We ran HSE06 on r2SCAN geometries on an In atom (bonded to 6 O; 3.66 Å from the defect) at interstitial H (charge -1; as H on metal; nearest metals Ga at 1.6 Å, Zn at 2.0 Å, Ga at 2.6 Å, Zn at 3.1 Å and In at 3.2 Å) in low-density non-crystalline InGaZnO4 (mass density 5.53 g/cm³) (remark: such values missed their lab check, which had only other elements; a learned potential made the glass; usually not the lowest form at this charge) and found that its QCC C_Q for In-115 is -179 MHz.

We ran LAK on r2SCAN geometries on an In atom (bonded to 5 O; 3.83 Å from the defect) at interstitial H (charge -1; as H on metal; nearest metals In at 1.7 Å, Zn at 2.3 Å, Ga at 3.0 Å, In at 3.4 Å and In at 3.4 Å) in amorphous In-Ga-Zn oxide (In:Ga:Zn = 2:1:1) (remark: such values missed their lab check, which had only other elements; a learned potential made the glass; usually not the lowest form at this charge) and found that its QCC C_Q for In-115 is 139 MHz.

When an In atom (bonded to 6 O; 2.54 Å from the defect) at interstitial H (charge +1; as a hydroxyl; nearest metals In at 2.5 Å, In at 2.6 Å, In at 2.6 Å, In at 2.9 Å and In at 3.1 Å) in amorphous In-Ga-Zn oxide (In:Ga:Zn = 10:1:1) is calculated with HSE06 on r2SCAN geometries (remark: such values missed their lab check, which had only other elements; a learned potential made the glass), the QCC C_Q for In-115 is -167 MHz.